Simulation summary

## Hf8In2C3N3 (P-3m1)
r2SCAN meta-GGA results
average partial charge on hafnium by Bader partitioning: 1.79 e
average partial charge on indium by Bader partitioning: -0.93 e
average partial charge on carbon by Bader partitioning: -2.15 e
average partial charge on nitrogen by Bader partitioning: -2.02 e

## Nb5Al4 (P63/mcm)
r2SCAN meta-GGA results
average partial charge on niobium by Bader partitioning: 0.16 e
average partial charge on aluminum by Bader partitioning: -0.20 e

## CrCeF5 (C2/c, no. 15)
r²SCAN+U results
average partial charge on cerium by Bader partitioning: 2.36 e
average partial charge on chromium by Bader partitioning: 1.62 e
average partial charge on fluorine by Bader partitioning: -0.80 e

## Sn4ZnIr3Sr2 (P-4m2, no. 115)
r2SCAN meta-GGA results
average partial charge on strontium by Bader partitioning: 1.42 e
average partial charge on iridium by Bader partitioning: -1.40 e
average partial charge on zinc by Bader partitioning: 0.04 e
average partial charge on tin by Bader partitioning: 0.33 e

## NiZr6Se2 (P-62m, no. 189)
r2SCAN meta-GGA results
average partial charge on zirconium by Bader partitioning: 0.87 e
average partial charge on nickel by Bader partitioning: -1.95 e
average partial charge on selenium by Bader partitioning: -1.64 e

## fresnoite-type VBa2Si2O8
r²SCAN+U results
average partial charge on barium by Bader partitioning: 1.67 e
average partial charge on vanadium by Bader partitioning: 2.17 e
average partial charge on silicon by Bader partitioning: 3.31 e
average partial charge on oxygen by Bader partitioning: -1.51 e

## NaAlAsO4F (C2/c, no. 15)
r2SCAN meta-GGA results
average partial charge on sodium by Bader partitioning: 0.90 e
average partial charge on aluminum by Bader partitioning: 2.63 e
average partial charge on arsenic by Bader partitioning: 2.88 e
average partial charge on oxygen by Bader partitioning: -1.37 e
average partial charge on fluorine by Bader partitioning: -0.91 e

## AuPt6Fe2 (C2/m, no. 12)
r2SCAN meta-GGA results
average partial charge on iron by Bader partitioning: 1.00 e
average partial charge on platinum by Bader partitioning: -0.30 e
average partial charge on gold by Bader partitioning: -0.20 e